Sr2PtZn (space group R3m) / r²SCAN+rVV10 / ΔE_f -0.61 eV per atom
ScGeSe (space group P-3m1, trigonal) / r²SCAN+rVV10 / total magnetic moment per atom 0.00 μ_B/atom
CaLaScSi2 (space group P4/mbm) / r²SCAN / ΔE_f -0.65 eV per atom
Ag8Cd4MnSn3Se12S4 (space group Cm, monoclinic) / r²SCANh / ΔE_f -0.44 eV per atom
Cs2GeSe3 (space group C2/m, monoclinic) / HSE06 / calculated smallest valence-to-conduction band separation at the same k-point 2.77 eV / bandgap calculated with spin–orbit coupling (SOC) 2.66 eV
Rb3NaW2O8 (space group P-3m1) / r²SCAN+rVV10 / mean atomic volume 17.9 Å³/atom
monoclinic zinc tungstate / r²SCAN / total magnetic moment per atom 0.00 μ_B/atom
Ag2Zn3F8 (space group C2/m, monoclinic) / r²SCAN / rigidity modulus 8 GPa / Young's modulus of elasticity 23 GPa
BeGeSb2 (space group I-42d, tetragonal) / r²SCAN / density ρ 5.32 g/cm3 / energy above the convex hull of competing phases 9 meV/atom / crystal binding energy relative to isolated atoms 3.19 eV per atom
FeCo4Ni7 (space group P4/mmm), neutral Ni vacancy, Ni-rich / r²SCAN / ΔE_f 1.55 eV
Bi2MoO6(1 1 0) surface (space group C2/m, monoclinic) / HSE06, as a correction to r²SCAN+rVV10 (remark: about 1.1 eV more on a face of like energy; the crystal distorts in a learned potential) / HSE06 ionisation potential (IP) 6.55 eV / EA (HSE06) 4.04 eV
Er3Cu3Sb4 (space group I-43d, cubic) / HSE06 with spin-orbit coupling where it matters, at 300 K (remark: without spin-orbit coupling) / hole density-of-states effective mass (HSE06) 3.58 m0